r2SCAN+rVV10 predicts that Ba2BiZnS5 in Cmc21, #36 has a band centre from the Fermi level (filled shells, Zn 3d) of -5.93 eV, an electrons per atom (filled shells, S 3p) of 5.1 and a band centre from the Fermi level (filled shells, S 3p) of -1.63 eV.
r²SCAN gives HgMn4PaS8 in R3m, #160 a band centre from the Fermi level (filled shells, Pa 5f) of -2.02 eV, an electrons per atom (filled shells, S 3p) of 4.8 and a band centre from the Fermi level (filled shells, S 3p) of -3.17 eV.
r²SCAN predicts that EuAg2InS4 in I-42m, #121 has a band centre from the Fermi level (filled shells, In 5s) of -7.03 eV, an electrons per atom (filled shells, In 5p) of 1.6, an electrons per atom (filled shells, S 3p) of 4.8 and a band centre from the Fermi level (filled shells, S 3p) of -3.21 eV.
r2SCAN+rVV10 predicts that Nb3MoSeS7 in R3m has a band centre from the Fermi level (filled shells, S 3p) of -3.25 eV.
r2SCAN+rVV10 gives La4BiTeS2 in Imma a band centre from the Fermi level (filled shells, S 3p) of -4.66 eV.
r2SCAN+rVV10 gives AuGaCl5 in C2/c, #15 a band centre from the Fermi level (filled shells, Cl 3p) of -3.20 eV.
r2SCAN+rVV10 predicts that Sn3GeTe4 in P4/mmm, #123 has a band centre from the Fermi level (filled shells, Ge 4p) of -3.95 eV, an electrons per atom (filled shells, Te 5s) of 1.8, a band centre from the Fermi level (filled shells, Te 5s) of -11.86 eV, an electrons per atom (filled shells, Te 5p) of 4.3 and a band centre from the Fermi level (filled shells, Te 5p) of -3.40 eV.
r²SCAN predicts that Y4SnSeS2 in P2/m, #10 has a band centre from the Fermi level (filled shells, Se 4p) of -4.69 eV, an electrons per atom (filled shells, S 3p) of 4.7 and a band centre from the Fermi level (filled shells, S 3p) of -5.30 eV.